According to DFT-r2SCAN, AlTa₃C₄ [Pm-3m] has a G-modulus of 225 GPa and a Young modulus of 545 GPa. According to DFT-r2SCAN, AgMg2F5 [Cmcm] has a bulk elastic modulus of 55 GPa.